| crystal | experiment | functional | Vickers hardness (empirical estimate) [GPa] | longitudinal speed of sound in a polycrystal [km/s] | transverse speed of sound in a polycrystal [km/s] | elastic Debye temperature [K] |
|---|---|---|---|---|---|---|
| InP | microindentation hardness = 540 kgf/mm², longitudinal speed of sound = 5.16 km/s, transverse speed of sound = 3.103 km/s (zincblende, 300 K, one of two shear modes), Debye temperature = 321 K | GFN1-xTB (tight binding) | 3.937 | 4.756 | 2.397 | 267.8 |